First-principles data

| crystal | space group | system | functional | remark | surface energy [J/m²] |
|---|---|---|---|---|---|
| CuNiSrSi | P-6m2 | (11-20) face, 8.1 Å slab | GAM | doubtful: it includes the strain energy of another functional's geometry | 1.07 |